Computed values

Crystal, Space group, System, Method, Remark, Result
tetragonal ordered PdGe0.5Si0.5, #99, "(110) surface, 4.8 Å thick film", HSE06, -, calculated bandgap energy 0.00 eV
monoclinic Mn3ReO6, #14, "(010) surface, 7.8 Å thick film", r²SCAN, not the ground state; doubtful, electron work function 4.20 eV
ZrV3N4, Pm-3m, -, PBEsol, -, formation energy from the elements -1.25 eV/atom
cubic Zr6CoCl15, #229, "neutral Cl vacancy (site 1 of 2), pure-element reservoirs, 44-atom supercell", PBEsol, -, energy of formation 3.52 eV